Formula & System & Method & Remark & Result \\
\hline
a-HfO2 (6.7 OH/nm²) & reaction O-H* + Hf(MeCp)2Me(OMe) → O-Hf(MeCp)2(OMe)* + CH4 (Hf(MeCp)2Me(OMe) = methoxo(methyl)bis(methylcyclopentadienyl)hafnium) at a full inhibitor layer of acetylacetone (enol) (bound by Hacac + OH* → C5H7O2* + H2O; 3.3 per nm²), 1.19 nm² cell, gas at 10 Pa & transition-state theory on ωB97M-V//r2SCAN+rVV10 & not checked against measurements; a higher saddle may lie on the way; a spectator ligand has slipped on or left its metal; a surface atom is drawn up, over an unknown barrier; an unconfirmed saddle; one patch of a glass that a learned potential made; the separated products may be too high; with estimated vibrations & log10 of the site-normalized net reaction rate in s⁻¹ at 150 °C, with competing channels neglected -30.6; log10 of the site-normalized net reaction rate in s⁻¹ at 250 °C, with competing channels neglected -25.7; log10 of the site-normalized net reaction rate in s⁻¹ at 350 °C, with competing channels neglected -22.3 \\
low quartz (silica) & defect pair of a H interstitial defect and an O-site vacancy, charge +1, atom: Si with 1 H at 1.47 Å and 3 O at 1.62 Å, 1.5 Å from the defect & HSE06 ΔSCF on r2SCAN geometries & such values missed their lab check; the frozen core may make Si's shifts 10 to 20% too large & ΔEB(Si 2p) relative to the perfect crystal -0.04 eV \\
one Li atom inserted into a silicon-rich a-SiN:H network containing 13% hydrogen & charge +1, mean over cells & RPA on r2SCAN's orbitals & not checked against measurements; the glass is a bond-switching model; from 1 of 2 cells & ΔEm relative to r2SCAN for migration 10 Å from the lowest site 0.02 eV \\
CF2 adsorbed on Ir(111), with a quarter layer of O in fcc hollows (2×2) & coverage 0.98 per nm², intact & vdW-DF2 & at best metastable, as a reacted form is lower in r2SCAN+rVV10 & d_min(C_ads-Ir_surf) 1.90 Å \\
the aqueous cleavage of the Si-C bond of SiF3-CH3 (a cluster model of a low-k organosilicate) by OH⁻ & no further explicit waters, etchant at 1 mol/L, associative path & ωB97M-V/SMD//B3LYP-D4 & this method missed its lab check; with so few waters the separated reactants lie too high, so the etchant seems too reactive & free energy of activation ΔG_act (25 °C, max. rise from reactants or any prior minimum) 152.4 kJ mol⁻¹; log10 of the pseudo-first-order Eyring rate constant per bond in s⁻¹ at 25 °C and 1 mol/L etchant -13.9; log_10 of the per-bond second-order Eyring rate constant (M⁻¹ s⁻¹) at 25 °C in the dilute limit 3.6 \\
amorphous ternary oxide containing indium and zinc in a mole ratio of 1 to 3 & O atom (bonded to 2 In and 2 Zn at 1.94 to 2.21 Å), defect-free, quenched sample 4 & LAK on r2SCAN geometries & such values missed their lab check; a learned potential made the glass & ¹⁷O C_Q -0.87 MHz \\
gas-phase dissociative ionization e⁻ + SnCl4(NHMe2) → SnCl3(NHMe2)⁺ + Cl + 2 e⁻ & - & r2SCAN-D4//ωB97X-D3(BJ) & not checked against measurements & thermochemical threshold Eth(0 K) 10.12 eV \\
zinc oxide & defect pair of a Zn-site vacancy and Zn-site Cu, charge 0, spin 3/2, about C1 symmetry, nucleus: O with 3 Zn at 2.00 to 2.01 Å, 3.89 Å from the atom with the most spin & r2SCAN on HSE06 geometries & another electronic state than HSE06's; sensitive to the k-mesh & ¹⁷O nuclear quadrupole coupling e²Qq/h -6.62 MHz; spin density integrated over the atom's Voronoi cell 0.560 electrons \\